Computed values

the intermediate in the aqueous cleavage of the Si-O bond of Si(OH)3-OC(O)CH3 (a cluster model of deposited SiO2) by HF with H3O⁺ (3 further explicit waters, etchant at 1 mol/L, its parts already together, associative path; at this point: adduct) was studied in ωB97M-V/SMD//B3LYP-D4, where its Si(central)–O(leaving) Wiberg index equals 0.39, its partial charge on the central Si from IAO population analysis equals 1.93 e, its partial charge on the leaving oxygen from intrinsic atomic orbital analysis equals -0.56 e and its Si–F Wiberg index for the newly created bond equals 0.53.